DFT results

Task: estimate the r2SCAN result for Zr₅O₂N₅ [C2/m].
Answer: volume 12 Å³/atom

Task: estimate the r2SCAN+U result for Ti₁₅AlO₃₂ [Cm].
Answer: formation energy -3.2 eV/atom

Q: What does r2SCAN give for Ga₅OsRu₂Co₄ [P4/mmm]?
A: The density is 10.98 g/cm³, the energy above competing phases is 103 meV/atom, the cohesive energy is 4.63 eV/atom and the states at Fermi level is 0.42 per eV per atom.

Q: What does PBEsol give for the Ni₆NbZr(001) surface [Cmmm] (no spin)?
A: The surface energy is 2.5 J/m2.